When rhombohedral MgCu$_4$P$_2$ (R-3m, no. 166) is calculated with DFT (r2SCAN), the density is 5.91 g/cm³, the energy above competing phases is 66 meV/atom, the cohesive energy is 3.64 eV/atom and the states at Fermi level is 0.15 per eV per atom.

We ran DFT (r2SCAN) on monoclinic Mg$_{11}$PdZr$_6$O$_{24}$ (Cm, no. 8) and found that its density is 4.00 g/cm³ and its cohesive energy is 6.03 eV/atom.

When rhombohedral ordered Mg$_{0.5}$Hg$_{0.5}$O (R-3m, no. 166) is calculated with DFT (r2SCAN), the density is 8.00 g/cm³, the energy above competing phases is -2 meV/atom and the cohesive energy is 3.65 eV/atom.

When LiAu (Fm-3m) is calculated with DFT (r2SCAN), the density is 9.40 g/cm³, the energy above competing phases is 270 meV/atom, the cohesive energy is 2.75 eV/atom and the states at Fermi level is 0.01 per eV per atom.